r²SCAN run on hexagonal close-packed Ru(112̄0) with one O adsorbate per cell, A = 80 Å² per surface cell finished: mean Ru-O bond length between added atoms and substrate = 1.88 Å